With r2SCAN shifted to the HSE06 gap, we obtain for orthorhombic SrSi6N8 [#44] a refractive index at long wavelengths of 2.02, an electronic permittivity of 4.10, a refractive index at 589 nm of 2.06, a birefringence at long wavelengths of 0.034, a birefringence at 589 nm of 0.040 and a Abbe number of 38.

With r2SCAN meta-GGA, we obtain for tetragonal RuNb3Ta4 [#123] a permittivity at 633 nm (ε1) of -7.1 and a permittivity at 633 nm (ε2) of 21.

Calculations on orthorhombic Co2ZnCaF8 [#65] with r2SCAN+U shifted to the HSE06 gap yield a refractive index at 589 nm (along a) of 1.51, a refractive index at 589 nm (along b) of 1.50 and a refractive index at 589 nm (along c) of 1.53.

With r2SCAN+rVV10, we obtain for cubic TiAg3Se4 [#215] a states at the Fermi level per eV per atom of its element (Ag 4d) of 0.38, a states at the Fermi level per eV per atom of its element (Ti 3d) of 0.15 and a states at the Fermi level per eV per atom of its element (Se 4p) of 0.85.